Simulation summary

According to DFT (PBEsol), TaMo2 in Fd-3m has a cell volume per atom of 17 Å3/atom. At the SevenNet-l3i5 (machine-learned potential) level, Nb2TiTa2C5 in R3m (remark: without LO-TO splitting) shows an ω_max(Γ) of 647 cm-1. According to MS-PBEl, Cu2Au2In3Sn in Pmm2 has a near-Fermi-level density of states (DOS, window half-width ≈ 0.2 eV) of 0.316 states/eV per atom. At the DFT (r2SCAN) level, NbCo4Al3 in P4/mmm shows a density of 7.145 g/cm3, a mean nearest-neighbour (NN) spacing of 2.460 Å, an a-axis length of 2.787 Å, a unit cell dimension c of 12.26 Å and an average distance from the Nb site to its 8 nearest neighbors of 2.684 Å. According to DFT (PBEsol), Mg2LaNi9 in R-3m has an a-axis length of 4.832 Å, a unit cell dimension c of 23.45 Å, a density of 7.520 g/cm3 and a mean nearest-neighbour (NN) spacing of 2.484 Å. As measured, it has a = 4.923 Å (PuNi3 type) and a density of 7.11 g/cm³. According to r2SCAN+SOC, Li10GeP2S12 in P42mc has a m_e* of 0.47 m_0. According to DFT (r2SCAN), cubic K2SnCl6 in Fm-3m (remark: doubtful) has an orientationally averaged effective hole mass (harmonic average) of 1.441 m_0. At the r2SCAN+D3(BJ) level, Al2TeSe in P-6m2 shows a cell volume per atom of 28 Å3/atom.